formula & case & theory & remark & result \\
\hline
oxygen vacancy in amorphous InGaZnO4 (cooling rate 3 K/ps) & structure 4, 168 atoms per cell, EF = EC, μ = ½E(O2) & HSE06 (relaxed in HSE06) & a learned potential made the glass; not checked against measurements & sum of the lowest formation energy and the long-range migration barrier, charge +2 3.95 eV \\
a-In-Zn-O (In:Zn = 1:2) containing an H_i defect & structure 1, 156 atoms per cell, EF = EC, μ = ½E(H2) & DD-PBE0 & a learned potential made the glass; the activation energy is too high, to judge by measurements & sum of the lowest formation energy and the long-range migration barrier, charge +1 0.40 eV \\
V_O in amorphous In-Ga-Zn-O (In:Ga:Zn = 5:1:3 at. ratio) & structure 1, 168 atoms per cell, EF = EC, μ = ½E(O2) & DFT (r2SCAN) & a learned potential made the glass; not checked against measurements; a lower path may be missing & sum of the lowest formation energy and the long-range migration barrier, charge +2 2.65 eV \\
interstitial H in a non-crystalline In-Ga-Zn mixed oxide (In:Ga:Zn = 2:1:2 by moles of metal) & structure 7, 161 atoms per cell, EF = EC, μ = ½E(H2) & DD-PBE0 & a learned potential made the glass; the activation energy is too high, to judge by measurements & sum of the lowest formation energy and the long-range migration barrier, charge +1 0.41 eV \\